Compound, Symmetry, Method, Remark, Cu3As–Au3As mixing energy (Pm-3m endmembers as reference) [meV/atom]
Cu3Au3As2, "Fmmm, orthorhombic", optB88-vdW, doubtful: the cell and its end members may not have kept one structure, -7.780
CuAu5As2, "I4/mmm, tetragonal", r²SCAN, doubtful: the cell and its end members may not have kept one structure, -1.200
Cu5AuAs2, "I4/mmm, tetragonal", PBEsol, doubtful: the cell and its end members may not have kept one structure, -4.740